First-principles data

We ran HSE06 + spin-orbit coupling on p-type conduction in LaCuTeS (P2_1/c) and found that its Seebeck coefficient at 900 K and a carrier concentration of 1e+18 cm⁻³ is 507 uV/K, its Seebeck coefficient at 900 K and a carrier concentration of 1e+19 cm⁻³ is 393 uV/K, its Seebeck coefficient at 900 K and a carrier concentration of 1e+20 cm⁻³ is 218 uV/K and its Seebeck coefficient at 900 K and a carrier concentration of 1e+21 cm⁻³ is 81 uV/K.

When holes in Ag2VO2(PO4) (C2/m) is calculated with HSE06 + spin-orbit coupling (remark: The holes are so heavy that they may hop rather than move in bands, which the calculation assumes), the Seebeck coefficient at 900 K and a carrier concentration of 1e+18 cm⁻³ is 819 uV/K, the Seebeck coefficient at 900 K and a carrier concentration of 1e+19 cm⁻³ is 621 uV/K, the Seebeck coefficient at 900 K and a carrier concentration of 1e+20 cm⁻³ is 422 uV/K and the Seebeck coefficient at 900 K and a carrier concentration of 1e+21 cm⁻³ is 224 uV/K.

When p-type conduction in anti-K2NiF4-type Ca4Bi2O is calculated with HSE06 + spin-orbit coupling, the Seebeck coefficient at 900 K and a carrier concentration of 1e+18 cm⁻³ is 513 uV/K, the Seebeck coefficient at 900 K and a carrier concentration of 1e+19 cm⁻³ is 336 uV/K and the Seebeck coefficient at 900 K and a carrier concentration of 1e+20 cm⁻³ is 158 uV/K.

We ran r2SCAN + spin-orbit coupling on electrons in the conduction band of scheelite-type NaTcO4 and found that its Seebeck coefficient at 900 K and a carrier concentration of 1e+18 cm⁻³ is -765 uV/K, its Seebeck coefficient at 900 K and a carrier concentration of 1e+19 cm⁻³ is -567 uV/K, its Seebeck coefficient at 900 K and a carrier concentration of 1e+20 cm⁻³ is -370 uV/K and its Seebeck coefficient at 900 K and a carrier concentration of 1e+21 cm⁻³ is -180 uV/K.

When p-type conduction in Tl2ZrS3 (P2_1/m) is calculated with r2SCAN + spin-orbit coupling (remark: The undoped crystal's own electrons and holes change the coefficient by 10 μV/K or more up to 10¹⁸ per cm³ at 900 K, and the second set's often at heavier doping and lower temperature too. Those values hang on the gap, and on giving electrons and holes the same relaxation time. r2SCAN usually makes a gap too narrow. HSE06 gives these bands a gap of 1.31 eV), the Seebeck coefficient at 900 K and a carrier concentration of 1e+18 cm⁻³ is 524 uV/K, the Seebeck coefficient at 900 K and a carrier concentration of 1e+19 cm⁻³ is 368 uV/K, the Seebeck coefficient at 900 K and a carrier concentration of 1e+20 cm⁻³ is 183 uV/K and the Seebeck coefficient at 900 K and a carrier concentration of 1e+21 cm⁻³ is 67 uV/K.

We ran HSE06 + spin-orbit coupling on p-type conduction in SrMg2Ga2N4 (Cm) and found that its Seebeck coefficient at 900 K and a carrier concentration of 1e+18 cm⁻³ is 850 uV/K, its Seebeck coefficient at 900 K and a carrier concentration of 1e+19 cm⁻³ is 652 uV/K, its Seebeck coefficient at 900 K and a carrier concentration of 1e+20 cm⁻³ is 454 uV/K and its Seebeck coefficient at 900 K and a carrier concentration of 1e+21 cm⁻³ is 258 uV/K.

When electrons in the conduction band of CuTaO3 (C2/m) is calculated with r2SCAN + spin-orbit coupling, the Seebeck coefficient at 900 K and a carrier concentration of 1e+18 cm⁻³ is -780 uV/K, the Seebeck coefficient at 900 K and a carrier concentration of 1e+19 cm⁻³ is -583 uV/K, the Seebeck coefficient at 900 K and a carrier concentration of 1e+20 cm⁻³ is -384 uV/K and the Seebeck coefficient at 900 K and a carrier concentration of 1e+21 cm⁻³ is -179 uV/K.

When electrons in Nd(OH)2Cl (P21/m) is calculated with r2SCAN + spin-orbit coupling, the Seebeck coefficient at 900 K and a carrier concentration of 1e+18 cm⁻³ is -650 uV/K, the Seebeck coefficient at 900 K and a carrier concentration of 1e+19 cm⁻³ is -452 uV/K, the Seebeck coefficient at 900 K and a carrier concentration of 1e+20 cm⁻³ is -261 uV/K and the Seebeck coefficient at 900 K and a carrier concentration of 1e+21 cm⁻³ is -108 uV/K.

We ran HSE06 + spin-orbit coupling on electrons in the conduction band of CaZn3O4 (Amm2) and found that its Seebeck coefficient at 900 K and a carrier concentration of 1e+18 cm⁻³ is -478 uV/K, its Seebeck coefficient at 900 K and a carrier concentration of 1e+19 cm⁻³ is -283 uV/K and its Seebeck coefficient at 900 K and a carrier concentration of 1e+20 cm⁻³ is -115 uV/K.

We ran HSE06 + spin-orbit coupling on electrons in the conduction band of LiH3As2O7 (C2/m) and found that its Seebeck coefficient at 900 K and a carrier concentration of 1e+18 cm⁻³ is -558 uV/K, its Seebeck coefficient at 900 K and a carrier concentration of 1e+19 cm⁻³ is -361 uV/K and its Seebeck coefficient at 900 K and a carrier concentration of 1e+20 cm⁻³ is -176 uV/K.

When electrons in the conduction band of pavonite (AgBi3S5) is calculated with HSE06 + spin-orbit coupling, the Seebeck coefficient at 900 K and a carrier concentration of 1e+18 cm⁻³ is -220 uV/K, the Seebeck coefficient at 900 K and a carrier concentration of 1e+19 cm⁻³ is -347 uV/K, the Seebeck coefficient at 900 K and a carrier concentration of 1e+20 cm⁻³ is -176 uV/K and the Seebeck coefficient at 900 K and a carrier concentration of 1e+21 cm⁻³ is -43 uV/K.

We ran r2SCAN + spin-orbit coupling on electrons in the conduction band of CsYCdSe3 (Cmcm) and found that its Seebeck coefficient at 900 K and a carrier concentration of 1e+18 cm⁻³ is -675 uV/K, its Seebeck coefficient at 900 K and a carrier concentration of 1e+19 cm⁻³ is -477 uV/K, its Seebeck coefficient at 900 K and a carrier concentration of 1e+20 cm⁻³ is -285 uV/K and its Seebeck coefficient at 900 K and a carrier concentration of 1e+21 cm⁻³ is -122 uV/K.

When holes in AgBiMo4O14 (I4) is calculated with r2SCAN + spin-orbit coupling (remark: The holes are so heavy that they may hop rather than move in bands, which the calculation assumes), the Seebeck coefficient at 900 K and a carrier concentration of 1e+18 cm⁻³ is 782 uV/K, the Seebeck coefficient at 900 K and a carrier concentration of 1e+19 cm⁻³ is 584 uV/K, the Seebeck coefficient at 900 K and a carrier concentration of 1e+20 cm⁻³ is 385 uV/K and the Seebeck coefficient at 900 K and a carrier concentration of 1e+21 cm⁻³ is 182 uV/K.

We ran HSE06 + spin-orbit coupling on holes in Rb2PtH4 (P42/mnm) (remark: The holes are so heavy that they may hop rather than move in bands, which the calculation assumes) and found that its Seebeck coefficient at 900 K and a carrier concentration of 1e+18 cm⁻³ is 845 uV/K, its Seebeck coefficient at 900 K and a carrier concentration of 1e+19 cm⁻³ is 646 uV/K, its Seebeck coefficient at 900 K and a carrier concentration of 1e+20 cm⁻³ is 448 uV/K and its Seebeck coefficient at 900 K and a carrier concentration of 1e+21 cm⁻³ is 245 uV/K.

We ran HSE06 + spin-orbit coupling on holes in Sr2PdF6 (Cmce) (remark: The holes are so heavy that they may hop rather than move in bands, which the calculation assumes) and found that its Seebeck coefficient at 900 K and a carrier concentration of 1e+18 cm⁻³ is 818 uV/K, its Seebeck coefficient at 900 K and a carrier concentration of 1e+19 cm⁻³ is 620 uV/K, its Seebeck coefficient at 900 K and a carrier concentration of 1e+20 cm⁻³ is 421 uV/K and its Seebeck coefficient at 900 K and a carrier concentration of 1e+21 cm⁻³ is 217 uV/K.

We ran r2SCAN + spin-orbit coupling on electrons in BaSr2Hf2O7 (I4/mmm) and found that its Seebeck coefficient at 900 K and a carrier concentration of 1e+18 cm⁻³ is -600 uV/K, its Seebeck coefficient at 900 K and a carrier concentration of 1e+19 cm⁻³ is -402 uV/K, its Seebeck coefficient at 900 K and a carrier concentration of 1e+20 cm⁻³ is -211 uV/K and its Seebeck coefficient at 900 K and a carrier concentration of 1e+21 cm⁻³ is -74 uV/K.